{"compound": "amorphous InGaZnO_x (In/Ga/Zn molar ratio 2/3/1)", "system": "Ga atom (with a share of the trapped electrons; neighbours O at 1.90, 1.96 and 2.01 Å; nearest metal Ga at 2.62 Å; 1.43 Å from the defect) at an O vacancy with one H 2.9 Å away (charge -1; as H on metal; the missing O was bonded to 1 In and 2 Ga; the metals nearest to the vacant site are Ga at 1.4 Å, Ga at 1.6 Å, In at 2.2 Å, Ga at 2.8 Å and Ga at 3.5 Å)", "method": "HSE06 ΔSCF on r2SCAN geometries", "remark": "not checked against measurements; a learned potential made the glass; metals trap two of the electrons, and in HSE06 such forms are almost never as stable as charge +1; without the cell's charged background, about 0.2 eV higher per unit of positive charge", "Ga 2p core-level shift (CLS) from the mean Ga binding energy in the pristine film [eV]": -0.18}
{"compound": "Ga-Zn-O in the amorphous phase (Ga:Zn at. ratio 5:1)", "system": "metal with a share of the trapped electrons at an O vacancy holding one H (charge -1; with two electrons trapped on metals)", "method": "HSE06 ΔSCF on r2SCAN geometries", "remark": "not checked against measurements; a learned potential made the glass; without the cell's charged background, about 0.2 eV higher per unit of positive charge; some sites include a lasting rearrangement of the glass", "mean Ga 2p core-level binding-energy shift over 52 Ga sites (relative to the Ga mean in the defect-free film) [eV]": -0.61, "lowest shift in Ga 2p core-electron binding energy (ΔCEBE) among 52 gallium sites, measured from the gallium mean in the defect-free film [eV]": -1.19, "Ga 2p chemical shift with respect to the average Ga 2p binding energy in the defect-free film, highest of 52 sites where that atom is gallium [eV]": -0.22, "ΔE_B(Ga 2p) relative to the Ga average in the defect-free film (mean of the 38 sites coordinated to 3 O) [eV]": -0.61, "chemical shift of the Ga 2p binding energy with respect to its average in the defect-free film, averaged over the 7 Ga atoms bound to 3 O and 1 H [eV]": -0.53, "ΔE_B(Ga 2p) relative to the Ga average in the defect-free film (mean of the 5 sites coordinated to 4 O) [eV]": -0.65}
{"compound": "In-Ga-O in the amorphous phase (In:Ga at. ratio 1:5)", "system": "Ga atom (neighbours O at 1.85, 1.85, 1.87 and 1.87 Å; nearest metal Ga at 3.07 Å; 2.13 Å from the defect) at an O vacancy (charge +2; the missing O was bonded to 3 Ga; nearest metals Ga at 1.6 Å, Ga at 2.0 Å, Ga at 2.1 Å, In at 2.9 Å and Ga at 3.6 Å)", "method": "LAK ΔSCF on r2SCAN geometries", "remark": "not checked against measurements; a learned potential made the glass; without the cell's charged background, about 0.2 eV higher per unit of positive charge", "Ga 2p core-level shift (CLS) from the mean Ga binding energy in the pristine film [eV]": 0.90}
{"compound": "amorphous In-Ga-Zn oxide (In:Ga:Zn = 1:3:6)", "system": "Ga atom (neighbours O at 1.83, 1.84 and 1.90 Å; H at 1.61 Å; nearest metal Zn at 2.99 Å; 1.61 Å from the defect) at an O vacancy holding one H (charge +1; as H on metal; the missing O was bonded to 2 Ga and 2 Zn; nearest metals Zn at 1.8 Å, Ga at 1.9 Å, Ga at 2.4 Å, Zn at 2.4 Å and Ga at 3.5 Å)", "method": "HSE06 ΔSCF on r2SCAN geometries", "remark": "not checked against measurements; a learned potential made the glass; without the cell's charged background, about 0.2 eV higher per unit of positive charge", "Ga 2p core-level shift (CLS) from the mean Ga binding energy in the pristine film [eV]": 0.58}
{"compound": "amorphous InGaZnO_x (In/Ga/Zn molar ratio 1/1/4)", "system": "metal with a share of the trapped electrons at interstitial H (charge -1; with two electrons trapped on metals)", "method": "HSE06 ΔSCF on r2SCAN geometries", "remark": "not checked against measurements; a learned potential made the glass; without the cell's charged background, about 0.2 eV higher per unit of positive charge; most sites may ionize in a larger cell; some sites aren't minima in HSE06; some sites include a lasting rearrangement of the glass; most sites are probably less stable than at charge +1", "mean Ga 2p core-level binding-energy shift over 5 Ga sites (relative to the Ga mean in the defect-free film) [eV]": -0.68, "lowest shift in Ga 2p core-electron binding energy (ΔCEBE) among 5 gallium sites, measured from the gallium mean in the defect-free film [eV]": -1.37, "Ga 2p chemical shift with respect to the average Ga 2p binding energy in the defect-free film, highest of 5 sites where that atom is gallium [eV]": 0.02}
{"compound": "InGaZnO4 in a low-density amorphous state at 5.53 g/cm³", "system": "Ga atom (with a share of the trapped electrons; neighbours O at 1.87, 1.87 and 2.04 Å; nearest metal Zn at 2.40 Å; 1.45 Å from the defect) at an O vacancy with one H 2.7 Å away (charge -1; as H on metal; the missing O was bonded to 1 Ga and 2 Zn; the metals nearest to the vacant site are Ga at 1.4 Å, Zn at 1.8 Å, Ga at 2.9 Å, Zn at 3.4 Å and Ga at 3.7 Å)", "method": "LAK ΔSCF on r2SCAN geometries", "remark": "not checked against measurements; a learned potential made the glass; metals trap two of the electrons, and in HSE06 such forms are almost never as stable as charge +1; without the cell's charged background, about 0.2 eV higher per unit of positive charge", "Ga 2p core-level shift (CLS) from the mean Ga binding energy in the pristine film [eV]": -0.81}
{"compound": "zinc-blende GaP", "space_group": "#216", "system": "Ga-site Mg, charge -1, atom: Ga with 4 P at 2.32 to 2.37 Å, 3.9 Å from the defect", "method": "r2SCAN ΔSCF", "remark": "such values missed their lab check, which had only other elements; one k-point can split like atoms by about 0.3 eV", "Ga 2p core-level binding energy shift from the defect-free crystal [eV]": -0.33, "Ga 2p initial-state CLS vs. defect-free bulk [eV]": -0.33, "core-hole screening component of the gallium 2p XPS chemical shift vs. the defect-free crystal [eV]": 0.00}
{"compound": "zinc-blende GaSb", "space_group": "F-43m", "system": "vacancy of Ga next to a vacancy of Sb, charge -2, atom: Ga with 3 Sb at 2.61 to 2.62 Å, 3.2 Å from the defect", "method": "PBEsol ΔSCF on r2SCAN geometries", "remark": "such values missed their lab check, which had only other elements; one k-point can split like atoms by about 0.3 eV; less sure, as charge may have moved towards the hole", "Ga 2p core-level binding energy shift from the defect-free crystal [eV]": 0.09}
{"compound": "Si3N4 on the polar faces of Al0.25Ga0.75N", "system": "Ga atom (bonded to 1 H at 1.86 Å and 4 N at 1.97 to 2.02 Å; bonded to the added H; 5.8 Å into the Al0.25Ga0.75N from the interface at the metal face (0001) of Al0.25Ga0.75N) at interstitial H (charge -1; 5.1 Å into the Al0.25Ga0.75N from the interface at the metal face (0001) of Al0.25Ga0.75N) in a stack", "method": "PBEsol ΔSCF on HSE06 geometries", "remark": "atoms' shifts narrowly missed their lab check; one small model of the interface", "Ga 2p core-level shift relative to the same atom in the defect-free structure [eV]": -0.69, "Ga 2p chemical shift due to initial-state effects, relative to the same atom in the defect-free system [eV]": -0.68, "screening part of the defect-induced Ga 2p core-level shift (same atom, with vs. without the defect) [eV]": -0.01}
{"compound": "Ga-Zn-O in the amorphous phase (Ga:Zn at. ratio 1:2)", "system": "nearest metal to an H on metal at an O vacancy holding two H (charge +2)", "method": "r2SCAN ΔSCF", "remark": "not checked against measurements; a learned potential made the glass; without the cell's charged background, about 0.2 eV higher per unit of positive charge", "mean Ga 2p core-level binding-energy shift over 4 Ga sites (relative to the Ga mean in the defect-free film) [eV]": 0.41, "lowest shift in Ga 2p core-electron binding energy (ΔCEBE) among 4 gallium sites, measured from the gallium mean in the defect-free film [eV]": -0.02, "Ga 2p chemical shift with respect to the average Ga 2p binding energy in the defect-free film, highest of 4 sites where that atom is gallium [eV]": 0.94}
{"compound": "Al2O3 on GaN(0001)", "system": "Ga atom (bonded to 2 N at 1.97 to 2.00 Å, 1 O at 2.19 Å and 1 Al at 2.52 Å; 2.1 Å from the defect's centre; 0.6 Å into the GaN from the interface at the Ga face (0001) of GaN) at an N vacancy (charge +1; 1.5 Å into the GaN from the interface at the Ga face (0001) of GaN) in a stack", "method": "HSE06 ΔSCF", "remark": "atoms' shifts narrowly missed their lab check; one small model of the interface; the glass has partly ordered; includes a wider rearrangement of the stack; atoms move off their sites", "Ga 2p core-level shift relative to the mean binding energy inside defect-free GaN [eV]": 0.40}
{"compound": "amorphous InGaZnO_x (In/Ga/Zn molar ratio 1/2/1)", "system": "Ga atom (neighbours O at 1.82, 1.88 and 1.94 Å; H at 1.60 Å; nearest metal Zn at 3.15 Å; 1.6 Å from the defect) at an O vacancy holding one H (charge +1; as H on metal; the missing O was bonded to 1 In, 1 Ga and 1 Zn; nearest metals Ga at 1.8 Å, Zn at 2.3 Å, In at 2.6 Å, Ga at 3.2 Å and Zn at 3.3 Å)", "method": "LAK ΔSCF on r2SCAN geometries", "remark": "not checked against measurements; a learned potential made the glass; without the cell's charged background, about 0.2 eV higher per unit of positive charge", "Ga 2p core-level shift (CLS) from the mean Ga binding energy in the pristine film [eV]": 0.22}
{"compound": "amorphous InGaZnO_x (In/Ga/Zn molar ratio 1/4/1)", "system": "Ga atom (with a share of the trapped electrons; neighbours O at 1.88, 1.94 and 1.96 Å; nearest metal Ga at 2.59 Å; 1.41 Å from the defect) at an O vacancy (charge 0; the missing O was bonded to 3 Ga and 1 Zn; nearest metals Ga at 1.4 Å, Ga at 1.8 Å, Ga at 2.4 Å, Zn at 2.5 Å and Ga at 3.7 Å)", "method": "r2SCAN ΔSCF", "remark": "not checked against measurements; a learned potential made the glass", "Ga 2p core-level shift (CLS) from the mean Ga binding energy in the pristine film [eV]": -0.74}
{"compound": "Al0.25Ga0.75N capped with SiO2 on its polar surfaces", "system": "Ga atom (bonded to 4 N at 1.95 to 1.97 Å; 3.5 Å from the defect's centre; 3.9 Å into the Al0.25Ga0.75N from the interface at the N face (000-1) of Al0.25Ga0.75N) at interstitial H (charge +1; 5.1 Å into the Al0.25Ga0.75N from the interface at the N face (000-1) of Al0.25Ga0.75N) in a stack", "method": "r2SCAN ΔSCF on HSE06 geometries", "remark": "atoms' shifts narrowly missed their lab check; one small model of the interface", "Ga 2p core-level shift relative to the mean binding energy inside defect-free Al0.25Ga0.75N [eV]": 0.37}
{"compound": "β-Ga2O3", "space_group": "#12", "system": "S-N pair (S_O–N_O), charge +1, on the O site with 3 Ga at 1.84 to 1.94 Å, atom: Ga with 5 O at 1.88 to 2.19 Å and 1 S at 2.31 Å, 2.3 Å from the defect", "method": "r2SCAN ΔSCF", "remark": "such values missed their lab check, which had only other elements", "ΔE_B(Ga 2p) relative to the same site in the perfect lattice [eV]": 0.53, "Ga 2p core-level binding energy shift relative to the average over Ga sites in the perfect crystal [eV]": 0.48, "initial-state term of ΔE_B(Ga 2p) (defective minus perfect crystal, same site) [eV]": 0.74, "ΔE_B(Ga 2p) due to final-state effects (vs. the same site in the pristine host) [eV]": -0.21}
{"compound": "α-Al2O3", "system": "La-Ga pair (La_Al–Ga_Al), charge -2, atom: Ga with 6 O at 2.06 to 2.51 Å, part of the defect", "method": "PBEsol ΔSCF on r2SCAN geometries", "remark": "such values missed their lab check, which had only other elements", "Ga 2p binding energy minus that of gallium substituting for aluminum in charge state 0 [eV]": -2.78}